Compound  System  Method  Remark  Result
amorphous indium gallium oxide (In:Ga = 1:1 in atomic ratio) with interstitial hydrogen  180-atom supercell, sample 2  r2SCAN + transition-state theory  a learned potential made the glass; the activation energy is too high, to judge by measurements  log10 of the defect's diffusivity in cm²/s (charge +1, at 100 °C) -17.7
Ru(CO)₅* → Ru(CO)₄* + CO* on Al-terminated RuAl(100) with 6.2 CH₃ nm⁻² preadsorbed  in-plane cell area 1.61 nm²  optB88-vdW//rev-vdW-DF2  the same calculation in rev-vdW-DF2 missed its lab check on clean surfaces' barriers  activation barrier from the adsorbed reactant 1.04 eV; energy of the transition state relative to the gas-phase reactant 0.20 eV; energy of the transition state less that on the clean surface, both relative to the gas 2.23 eV